First-principles data

V_O with added F near the a-HfO$_2$/a-InGaZnO$_4$ interface (1.0 Å into the amorphous InGaZnO4 from interface 1) was studied in HSE06 (remark: one site in one model; includes a wider rearrangement of the stack; a lower structure may be missing; not checked against measurements), where its fluorine binding energy with respect to interstitial F 5.0 Å into amorphous InGaZnO$_4$ (positive = bound), Fermi level at the valence-band maximum of amorphous InGaZnO$_4$ equals 1.05 eV, its E$_B$, positive when bound, relative to interstitial F 5.0 Å deep in amorphous InGaZnO$_4$, E$_F$ at the centre of the amorphous InGaZnO$_4$ gap equals 1.05 eV and its F binding energy relative to interstitial F 5.0 Å into a-InGaZnO$_4$, positive if bound, E$_F$ at the CBM of a-InGaZnO$_4$ equals 1.05 eV.